DFT results

## SiOCH model surface of methylated a-SiO2 (2.8 Si-CH3/nm², 1.4 OH/nm²), reaction hexyne → C6H10(CH3)* (in which the surface's Si-C bond parts, with what it took from the surface in brackets; hexyne = 3-hexyne), 1.45 nm² surface unit cell, gas-phase pressure of 10 Pa
transition-state theory on ωB97M-V//r2SCAN+rVV10 results
remark: r2SCAN+rVV10 missed its lab check on sticking probabilities; one patch of a glass that a learned potential made; the slab may have a lower form; with estimated vibrations
log10 of the rate constant from the adsorbed state in s⁻¹ at 250 °C: -23.8